Computed values

HSE06 predicts that Hg(Mg) in periclase (MgO) (charge +1, spin 1/2, about D4h symmetry, nucleus: O with 5 Mg at 1.99 to 2.12 Å and 1 Hg at 2.29 Å, 2.29 Å from the atom with the most spin, mean of 2 alike) has a net p spin on the atom (in its PAW sphere) of -0.014 electrons.
HSE06 gives Os(Ti) in antiferrodistortive SrTiO3 (charge 0, spin 1, about C1 symmetry, nucleus: O with 1 Os at 1.94 Å, 1 Ti at 2.00 Å and 3 Sr at 2.68 to 2.78 Å, 1.94 Å from the atom with the most spin) (remark: some of the distortion may be the host's own) a net p spin on the atom (in its PAW sphere) of 0.102 electrons.
HSE06 predicts that the Sn(Si)–Sn(Si) complex in α-quartz SiO2 (No. 154) (charge -1, spin 1/2, about C1 symmetry, nucleus: O with 1 Si at 1.59 Å and 1 Sn at 1.95 Å, 3.04 Å from the atom with the most spin) (remark: a lower, rearranged state exists) has a net p spin on the atom (in its PAW sphere) of 0.007 electrons.
HSE06 predicts that W on Ga's site in beta-Ga2O3 (C2/m) (charge 0, spin 3/2, on the Ga site with 6 O at a mean 2.00 Å, about Cs symmetry, nucleus: O with 2 Ga at 1.82 Å and 1 W at 2.07 Å, 2.07 Å from the atom with the most spin) has a net p spin on the atom (in its PAW sphere) of 0.027 electrons.
HSE06 predicts that Y on Ti's site next to Y on Ti's site in anatase TiO2 (I41/amd) (charge -1, spin 1/2, about C1 symmetry, nucleus: O with 3 Ti at 1.91 to 2.01 Å, 2.59 Å from the atom with the most spin) has a net p spin on the atom (in its PAW sphere) of 0.043 electrons.
HSE06 gives the Ca(Al)–Ca(Al) complex in wurtzite AlN (charge 0, spin 1, about C1 symmetry, nucleus: N with 2 Al at 1.84 to 1.85 Å and 2 Ca at 2.21 to 2.27 Å, with the most spin) a net p spin on the atom (in its PAW sphere) of 0.502 electrons.
HSE06 predicts that the F(O)–Ga(Hf) complex in ordered Hf0.5Zr0.5O2 (No. 7) (polar orthorhombic phase, Hf and Zr in alternate (001) planes, charge +1, spin 1/2, on the O site with 2 Hf and 1 Zr at a mean 2.11 Å, about C1 symmetry, nucleus: O with 1 Ga at 1.95 Å and 2 Zr at 2.05 to 2.20 Å, 2.76 Å from the atom with the most spin) (remark: a lower, rearranged state exists) has a net p spin on the atom (in its PAW sphere) of 0.023 electrons.
HSE06 predicts that the N(O)–N(O) complex in zircon-type HfSiO4 (charge +1, spin 1/2, about C1 symmetry, nucleus: N with 1 N at 1.37 Å, 1 Si at 1.78 Å and 1 Hf at 2.14 Å, part of the defect and with the most spin) (remark: a lower, rearranged state exists) has a net p spin on the atom (in its PAW sphere) of 0.400 electrons.
HSE06 gives the La(Zr)–Va(O) complex in zircon (ZrSiO4) (charge -2, spin 1/2, about Cs symmetry, nucleus: O with 1 Si at 1.61 Å, 1 Zr at 2.08 Å and 1 La at 2.60 Å, 4.67 Å from the atom with the most spin) a net p spin on the atom (in its PAW sphere) of 0.002 electrons.
HSE06 predicts that Cu on Zn's site next to S on O's site in wurtzite ZnO (P63mc) (charge +2, spin 1/2, about C1 symmetry, nucleus: O with 1 Cu at 1.82 Å and 3 Zn at 1.97 to 2.03 Å, 1.82 Å from the atom with the most spin, mean of 2 alike) has a net p spin on the atom (in its PAW sphere) of 0.069 electrons.
HSE06 predicts that Os(Hf) in monoclinic HfO2 (No. 14) (charge 0, spin 1, about C1 symmetry, nucleus: O with 3 Hf at 2.07 to 2.13 Å, 2.71 Å from the atom with the most spin) has a net p spin on the atom (in its PAW sphere) of 0.033 electrons.
HSE06 gives Bi(Zr) in monoclinic ZrO2 (No. 14) (charge 0, spin 1/2, about C1 symmetry, nucleus: O with 2 Zr at 2.03 to 2.14 Å and 1 Bi at 2.13 Å, 2.13 Å from the atom with the most spin) (remark: this charge is never the stable one) a net p spin on the atom (in its PAW sphere) of 0.100 electrons.
HSE06 gives the C(B)–C(B) complex in c-BN (charge +1, spin 1/2, about Cs symmetry, nucleus: N with 1 C at 1.45 Å and 3 B at 1.57 to 1.60 Å, 1.45 Å from the atom with the most spin) a net p spin on the atom (in its PAW sphere) of -0.008 electrons.
HSE06 predicts that Ni(Si) in sinoite (Si2N2O) (charge +1, spin 5/2, about C1 symmetry, nucleus: N with 2 Si at 1.75 Å and 1 Ni at 1.89 Å, 1.89 Å from the atom with the most spin, mean of 2 alike) has a net p spin on the atom (in its PAW sphere) of 0.526 electrons.
HSE06 gives the Ca(Al)–Va(O) complex in α-Al2O3 (charge +2, spin 1/2, about C1 symmetry, nucleus: O with 3 Al at 1.84 to 1.91 Å and 1 Ca at 2.33 Å, 2.67 Å from the atom with the most spin) a net p spin on the atom (in its PAW sphere) of 0.021 electrons.
HSE06 predicts that the Ge(La)–Si(La) complex in A-La2O3 (charge +1, spin 1/2, about C1 symmetry, nucleus: O with 1 Si at 1.67 Å and 2 La at 2.42 to 2.43 Å, 2.77 Å from the atom with the most spin) (remark: this charge is never the stable one) has a net p spin on the atom (in its PAW sphere) of 0.030 electrons.
HSE06 predicts that Ir(In) in bixbyite In2O3 (No. 206) (charge +2, spin 1, on the In site with 6 O at a mean 2.18 Å, about Ci symmetry, nucleus: O with 4 In at 2.10 to 2.28 Å, 4.01 Å from the atom with the most spin, mean of 2 alike) has a net p spin on the atom (in its PAW sphere) of 0.023 electrons.
HSE06 gives vanadium on the germanium site in rutile GeO2 (charge -1, spin 1, about D2h symmetry, nucleus: O with 2 Ge at 1.84 Å and 1 V at 1.97 Å, 1.97 Å from the atom with the most spin, mean of 2 alike) a net p spin on the atom (in its PAW sphere) of -0.013 electrons.
HSE06 predicts that the N(O)–N(O) complex in cubic Y2O3 (No. 206) (charge +3, spin 1/2, about C1 symmetry, nucleus: N with 1 N at 1.18 Å and 3 Y at 2.42 to 2.78 Å, part of the defect, 1.18 Å from the atom with the most spin) has a net p spin on the atom (in its PAW sphere) of 0.264 electrons.
HSE06 gives the In(Ga)–Mg(Ga) complex in wurtzite GaN (No. 186) (charge 0, spin 1/2, about C1 symmetry, nucleus: N with 3 Ga at 1.91 Å and 1 Mg at 2.05 Å, with the most spin) (remark: may not be the lowest state of this charge; the cell is far too small for this state; sensitive to the k-mesh) a net p spin on the atom (in its PAW sphere) of 0.056 electrons.
HSE06 predicts that Pd on Si's site in β-Si3N4 (P63/m) (charge +1, spin 1/2, about Cs symmetry, nucleus: N with 2 Si at 1.72 to 1.74 Å and 1 Pd at 1.96 Å, 1.96 Å from the atom with the most spin, mean of 2 alike) has a net p spin on the atom (in its PAW sphere) of 0.118 electrons.